DFT results

Zr at the Σ5 (210)[001] symmetric tilt grain boundary in fcc Cu, substituting on the most open Cu site, one solute atom per 0.86 nm²; r2SCAN (remark: this method missed its lab check); energy change on moving the solute from a substitutional site in bulk Cu to the segregation site: -0.99 eV